First-principles data

DFT-r2SCAN run on NbCuZnIn [Pmmm] finished: position of the reflectivity dip = 660 nm, R_min at the reflectivity dip = 40 %
DFT-r2SCAN run on CePrN2 [R-3m] finished: Ce 5d partial density of states at the Fermi level per eV per Ce atom = 0.16, Ce 4f partial density of states at the Fermi level per eV per Ce atom = 1.46, Pr 5d partial density of states at the Fermi level per eV per Pr atom = 0.37, N 2p partial density of states at the Fermi level per eV per N atom = 0.038
r²SCAN+rVV10 run on KTl3U2S6 [C2/m] finished: separation of the two highest valence bands in the VBM spin channel = 0.26 eV
r²SCAN+rVV10 shifted to the HSE06 gap run on NaPuSn2Br8 [P-1] finished: static refractive index n(0) = 1.97, ε_∞ = 3.89, real refractive index (589 nm) = 2.03, long-wavelength birefringence = 0.033, birefringence Δn at 589 nm = 0.041, Abbe's number = 21
r²SCAN+rVV10 run on BaCaHgSb2 (barium calcium mercury antimonide) [Cmc21] finished: zz component of the Ba electric-field-gradient tensor in its principal axis system = 2.73 ×10²¹ V/m², η_Q(Ba) = 0.49, unsigned quadrupole coupling constant (QCC) of Ba = 15.6 MHz, highest-frequency Ba NQR line = 8.10 MHz, zz component of the Ca electric-field-gradient tensor in its principal axis system = 1.20 ×10²¹ V/m², η_Q(Ca) = 0.22
r²SCAN+rVV10 run on Ba2Cu2PuSe5 (barium copper plutonium selenide) [C2/m] finished: conduction-band effective mass along b = 7.1 m₀, electron effective mass m_e* at 10° from c = 25 m₀
DFT-r2SCAN run on SrGa [P-1] finished: lightness (L*) = 78, color coordinate a* = -2, b* value = 3, CIELAB chroma C* = 4
DFT-r2SCAN run on VGa12Al6 [R-3] finished: atomic volume = 17.5 Å³/atom
DFT-r2SCAN run on Co2Te3 (cobalt telluride) [R-3c] finished: rigidity modulus = 47.1 GPa, E = 117 GPa, Poisson coefficient = 0.24, density = 7.93 g/cm3, bulk modulus −V(∂P/∂V) = 74.4 GPa, A_U = 0.09
DFT-r2SCAN run on Zr4Mn7Ge6 (zirconium manganese germanide) [Im-3m] finished: zz component of the Zr electric-field-gradient tensor in its principal axis system = 7.54 ×10²¹ V/m², η_Q(Zr) = 0.00, unsigned quadrupole coupling constant (QCC) of Zr = 32.1 MHz, highest-frequency Zr NQR line = 9.63 MHz, zz component of the Ge electric-field-gradient tensor in its principal axis system = 4.70 ×10²¹ V/m², η_Q(Ge) = 0.00
r²SCAN+rVV10 run on YTe (yttrium telluride) [P63/mmc] finished: width of the hyperbolic region = 0.00 eV, average interband ε₂ between 800 and 2500 nm = 35
r²SCAN+rVV10 run on C12H8O4 [C2/c] finished: electron band mass = 2.30 m₀